Computed values

crystal  symmetry  system  theory  remark  result
the aqueous cleavage of the Ge-Si bond of Ge(OH)2F-SiH3 (a cluster model of SiGe) by OH⁻  -  3 further explicit waters, etchant at 1 mol/L, an alternative to the lowest path found, associative path  r²SCAN-D4/SMD//B3LYP-D4  this method missed its lab check; ωB97M-V's barriers for Ge and SiGe are far above those from measured etch rates  overall free-energy barrier ΔG‡ (25 °C, largest climb from the reactants or any earlier minimum) 116.0 kJ mol⁻¹
otherwise hydrogen-covered silicon (110) surface  -  reaction GeH4(g) → GeH3* + H* (dissociative adsorption) at two bonded surface atoms (bare Ge and bare Ge), 1.25 nm² cell  rev-vdW-DF2//r²SCAN+rVV10  not checked against measurements  adsorption energy of the reactant before it reacts (negative values mean binding) -0.30 eV; overall reaction energy, from the separated reactants to the product -1.55 eV
gaseous Ta(NEtMe)3  -  name: tris(ethylmethylamido)tantalum  ωB97M-V//ωB97X-D3(BJ)  the ion is at best metastable  Ta 5d character of the added electron's orbital in the geometry-optimised anion 44 %; Ta 6s character of the added electron's orbital in the geometry-optimised anion 36 %; excess-electron orbital weight outside the occupied free-atom shells (relaxed anion) 11 %; r.m.s. radius of the attached electron's orbital in the geometry-optimised anion 2.4 Å
Mo3Al  Pm-3n  free-standing 0.48 nm diameter [100] nanowire, 6 atoms per repeat, as Al2Mo4, 300 K, current along the wire  PBEsol + non-self-consistent spin-orbit coupling on rescaled r²SCAN geometries  not checked against measurements  ballistic conductance 3.97 G₀; ballistic conductance per unit cross-sectional area 1.70 ×10¹⁵ S/m²; ballistic conductance per area normalized to the bulk value 3.06; conductivity relative to bulk at the same constant relaxation time 4.70
gas-phase reaction AgCp + H2O → Ag(OH) + CpH  -  -  PBE0-D3(BJ)  -  absolute value of the TS imaginary frequency 653 1/cm; O-H distance of the breaking bond at the TS 1.464 Å; Ag-C distance of the breaking bond at the TS 2.982 Å; C···H separation in the TS structure for the nascent bond 1.255 Å; Ag···O separation in the TS structure for the nascent bond 2.141 Å
clean Cu(111)  -  reaction MoO2Cl2 → MoO2Cl* + Cl* at a full inhibitor layer of acetylacetone (enol) (bound by Hacac → C5H7O2* + ½ H2; 2.7 per nm²), 1.48 nm² cell, gas at 10 Pa  transition-state theory on r²SCAN+rVV10  not checked against measurements; from a constrained structure, not a true saddle; the adsorbed precursor is ionized, so this holds only at about one per cell; the inhibitors move aside, over an unknown barrier; the top may be a constrained point on the way into the layer; with estimated vibrations  Arrhenius E_a of the reaction from the adsorbed state at 400 °C 0.13 eV; log10 of the prefactor of the reaction from the adsorbed state in s⁻¹ at 400 °C 12.2; lg(k/s⁻¹) for the reaction starting from the adsorbed state, 400 °C 11.2; lg(r_f / s⁻¹) per site, reverse reaction excluded, T = 400 °C 3.3
hydrogen segregated at the Ru(0001)∥O-terminated α-quartz SiO2(0001) coincidence interface  -  one solute atom per 0.82 nm², matched at 13:4 surface cells, rotated by 13.9°, SiO2 strained by -0.9% and -0.9%  r2SCAN meta-GGA  not checked against measurements; an idealized interface, with no sites tried inside the SiO2; the fracture surfaces are metastable; the bare oxygen-rich face may have a lower form  free-surface segregation energy from an interstitial site in bulk Ru (negative if bound), solute on the Ru fracture surface -0.95 eV
SiO2 on Si3N4 (model 2)  -  Si atom (bonded to 4 N at 1.67 to 1.72 Å; 1.7 Å into the amorphous Si3N4 from the interface) in a stack  HSE06 hybrid DFT  one small model of the interface  ground-state intrinsic atomic orbital (IAO) charge on the silicon atom 1.50 e
bare C54-TiSi2(001)  -  surface Si atom (bonded to 2 Si and 4 Ti, and to As of the adsorbate; 0.1 Å above the adsorbate-free surface's top heavy atom) beside reacted AsH3 (split into AsH2 (on Si and Ti) and H (on Si and Ti)), coverage 0.64 per nm²  RPBE ΔSCF on r²SCAN+rVV10 geometries  its lab check passed, but had no case like this; the thin slab distorts; the surface is metastable, as it has a lower form; other products may be lower  Si 2p3/2 core-level binding energy (CLBE, Fermi-level reference, aligned to one measured peak) 99.49 eV; XPS chemical shift of Si 2p3/2 from the substrate component 0.41 eV
In  I4/mmm  -  r2SCAN meta-GGA  not checked against measurements  squared Drude plasma frequency (ħω_p)² along a 112 eV²; (ħω_p,c)² 117 eV²
fluorinated (10-10)-oriented wurtzite ZnO, fluorine areal density 11.9×10¹⁴ cm⁻²  -  top Zn atom (originally bonded to 4 F and 1 O) carrying 1 OiPr (the surface has 1 F fewer), 1.34 nm² cell  r²SCAN+rVV10  the surface is metastable, as it has a lower form  Bader partial charge on the zinc atom 1.40 e; total Bader charge of the ligands -0.57 e; outward movement of the Zn atom 0.05 Å; smallest bond length linking the zinc atom to the surface 1.96 Å; number of remaining Zn–surface bonds 4
(dimethylamino)silane on clean Pd(111)  -  coverage 0.95 per nm², reacted: split into SiC2H7N (on Pd) and 2 × H (on Pd), 2 Si-H bonds opened  r²SCAN+rVV10  -  shortest Si-Pd bond length between adsorbate and surface 2.26 Å; shortest H-Pd bond length between adsorbate and surface 1.65 Å
electron-induced dipolar dissociation of gaseous BCl(NH3) into Cl⁻ and B(NH3)⁺  -  -  r²SCAN-D4//ωB97X-D3(BJ)  not checked against measurements  minimum energy thermochemically required for the reaction at 0 K 7.48 eV
electron-impact ion-pair formation of Pd⁺ and H⁻ from gas-phase PdH  -  -  B2GP-PLYP-D3(BJ)//ωB97X-D3(BJ)  not checked against measurements; includes a large, rough spin-orbit shift  minimum energy thermochemically required for the reaction at 0 K 9.95 eV
thin RuO2 layer, melted and quenched, on top of an hcp-Ru(0001) surface  -  layer of 41 atoms per nm², mean of 2 samples, 101 Å² surface cell  PBEsol + Boltzmann transport  the same calculation in r2SCAN missed its lab check; a learned potential made the layer  diffuse scattering fraction 1 - p (0 for specular scattering) 0.711; excess resistivity × film thickness per surface, thick-film limit 5.11 μΩ cm nm
vacant O site near the boundary between non-crystalline Al2O3 and non-crystalline In3GaZn2O8  -  1.4 Å into the amorphous In3GaZn2O8 from interface 2, at a site bonded to 1 Ga + 2 In + 1 Zn  HSE06 hybrid DFT  one site in one model  net spin moment, q = +1 1 μB; d_min(Ga-Zn) across the vacancy, q = +1 3.05 Å; max. Hirshfeld spin per atom (In, q = +1) 0.40 μB
gaseous HfCl2(OH)  -  name: dichloro(hydroxo)hafnium  ωB97M-V//ωB97X-D3(BJ)  -  Hf 5d character of the orbital vacated on vertical ionization 59 %; Hf 6s character of the orbital vacated on vertical ionization 34 %; proportion of the orbital vacated on vertical ionisation lying outside the occupied shells of the free atoms 7 %; root-mean-square radius of the orbital emptied on vertical ionisation 1.6 Å
anatase titanium dioxide  -  pair made of N incorporated on the O sublattice and N incorporated on the O sublattice, charge +2  r2SCAN meta-GGA  such values missed their lab check, which had only other elements  initial-state chemical shift of the Ti 2p binding energy with respect to the defect-free host, averaged over 2 atoms located 2.0 Å from the center of the defect -0.60 eV; initial-state chemical shift of the Ti 2p binding energy with respect to the defect-free host, averaged over 2 atoms located 3.3 Å from the center of the defect -0.03 eV
α-In2Se3-type Ga2Se3 monolayer  -  at -2% biaxial strain, in a form that is polar, but stacked as AbBaC, on the polar form's lattice  r2SCAN meta-GGA  not checked against measurements  total energy minus that of the polar structure 11.54 meV per 5-atom cell
clean Rh(111)  -  N atom (bonded to 3 Rh of the surface) of reacted NF3 (split into N (on Rh) and 3 × F (on Rh)), coverage 1.01 per nm²  r²SCAN ΔSCF on r²SCAN+rVV10 geometries  not checked against measurements; other products may be lower  XPS chemical shift of N 1s vs. N bonded to 3 F in NF3(g) (adsorbate-free surface work function added) -11.74 eV; N 1s binding-energy shift excluding final-state relaxation, with the pre-adsorption surface work function added (reference: N bonded to 3 F in gas-phase NF3) -5.83 eV; N 1s binding-energy shift due to final-state effects, relative to nitrogen bonded to 3 fluorine atoms in gaseous NF3, after adding the work function of the surface without adsorbates -5.91 eV
Sc-alloyed AlN in the layered hexagonal phase (layers held flat, 50% Sc on cation sites, ordered in full columns along c)  -  stress-free, Al24Sc24N48 cell  HSE06 on r²SCAN+rVV10 geometries  not checked against measurements  energy referenced to the wurtzite polymorph 37.3 meV per formula unit
sulfur incorporated on the ruthenium sublattice at the Σ5 (310) symmetric tilt grain boundary about [001] in CsCl-type RuAl  -  1.18 solute atoms per nm²  r²SCAN + Landauer transport  this method missed its lab check on pure metals' clean boundaries; may not be converged  excess specific resistance relative to the clean boundary -0.25 fΩ m²; area-specific resistance 2.14 fΩ m²; R̄ 73.7 %; G/A (Landauer) 0.3443 ×10¹⁵ S/m²
gaseous Ta(NH2)  -  name: amidotantalum  ωB97M-V//ωB97X-D3(BJ)  not checked against measurements  vertical electron affinity (VEA) 0.11 eV; EA_adiab 0.16 eV; E(neutral) − E(anion) at the anion's equilibrium geometry 0.23 eV
aqueous oxidation of the Si-Si bond of SiH2(OH)-SiH2CH3 (a cluster model of carbon-doped silicon) by HO2⁻  -  3 further explicit waters, etchant at 1 mol/L, multistep oxidation  LC-ωPBE-D3(BJ)/SMD//B3LYP-D4  this method missed its lab check; the change with temperature is unreliable  log10(k_Eyring/s⁻¹) per bond at 80 °C with 1 mol/L etchant 3.7